formula; space group; case; theory; remark; transverse orbital magnetoresistance Δρ/ρ at Bλ = 100 T nm (averaged over three axes) [%]; transverse orbital magnetoresistance Δρ/ρ at Bλ = 1000 T nm (averaged over three axes) [%]; longitudinal orbital MR (three-axis average, field × mean free path = 100 T nm) [%]; longitudinal orbital MR (three-axis average, field × mean free path = 1000 T nm) [%]
Ba₃Ge₁₆Rh₄; I4/mmm; at the r2SCAN equilibrium geometry; LAK + Boltzmann transport with a constant mean free path; not checked against measurements; 7.7; 150; 3.2; 35
Pd₂Y₃; R3̄; at the r2SCAN equilibrium geometry; r²SCAN + Boltzmann transport with a constant mean free path; "not checked against measurements; a lower, magnetic state may exist"; 5.1; 110; 3.1; 49